1. α-cristobalite SiO2(101) with 4.9 single silanols per nm², reaction O-H* + GeH4 → O-GeH3* + H2 (first ligand exchange), 1.63 nm² cell: transition-state theory on RPBE//r²SCAN+rVV10 (remark: r2SCAN+rVV10 missed its lab check on barriers) log10 of the rate of crossing the barrier in s⁻¹ (from the gas at 1 Torr, per free site, 100 °C) -26.3, log10 of the rate of crossing the barrier in s⁻¹ (from the gas at 1 Torr, per free site, 200 °C) -20.1, log10 of the rate of crossing the barrier in s⁻¹ (from the gas at 1 Torr, per free site, 300 °C) -16.1, log10 of the rate of crossing the barrier in s⁻¹ (from the gas at 1 Torr, per free site, 400 °C) -13.3
2. amorphous In-Zn oxide (In:Zn = 5:1), In atom (bonded to 5 O; 3.43 Å from the defect) at an O vacancy holding one H (charge +1; as H on metal; the missing O was bonded to 4 In; nearest metals In at 2.0 Å, In at 2.4 Å, In at 2.4 Å, In at 2.9 Å and In at 3.4 Å): r2SCAN meta-GGA (remark: such values missed their lab check, which had only other elements; a learned potential made the glass) quadrupole coupling C_Q of ¹¹⁵In 193 MHz, field-gradient asymmetry η 0.36